At the r2SCAN molecular dynamics level, the recoil ejection of H from the surface of α-cristobalite SiO2(101) with 4.9 OCH3 per nm² (outermost H atom with 1 H-C bond to the surface, 4.96 eV recoil along the outward surface normal, 1.63 nm² cell, 0 K, single trajectory) shows a peak pull-back force F_max(H) of 4.44 eV/Å, a displacement of H along the outward surface normal at the maximum restoring force of 0.44 Å, an off-normal flight angle at the point of H escape of 20 degrees, a kinetic energy of the outgoing hydrogen atom transverse to the surface normal as it comes free of 0.03 eV, an instantaneous kinetic energy of the substrate atoms as the H breaks clear of 0.33 eV and a max atomic displacement (slab atoms, at the time of H escape) of 1.18 Å. At the r2SCAN molecular dynamics level, the recoil ejection of H from the surface of initially bare Mo(110), then modified (added H: 4.8 per nm²) (kick along the outward normal to the H atom, which has 3 H-Mo bonds to the surface and is outermost, 0.84 nm² cell at 0 K, one trajectory after a recoil of 3.246 eV) shows a peak pull-back force F_max(H) of 1.97 eV/Å, a displacement of H along the outward surface normal at the maximum restoring force of 0.98 Å, an off-normal flight angle at the point of H escape of 6 degrees, a kinetic energy of the outgoing hydrogen atom transverse to the surface normal as it comes free of 0.00 eV, an instantaneous kinetic energy of the substrate atoms as the H breaks clear of 0.01 eV and a max atomic displacement (slab atoms, at the time of H escape) of 0.02 Å.